We ran r2SCAN + SOC on SrCu₂F₁₁ (No. 140) and found that its magnetocrystalline anisotropy constant is -0.062 MJ/m³ and its magnetocrystalline anisotropy (MCA) is -0.041 meV per magnetic atom.